First-principles data

r²SCAN gives NbRh2Al5 (space group Cm) a mean distance from the Nb site to its 14 nearest neighbours of 2.908 Å. r²SCAN predicts that monoclinic Al6 Co1 Nb1 W1 (space group P2) has a mean distance from the Nb site to its 14 nearest neighbours of 2.895 Å. r²SCAN gives monoclinic Al1 Nb8 (space group C2/m) a mean distance from the Nb site to its 14 nearest neighbours of 3.039 Å.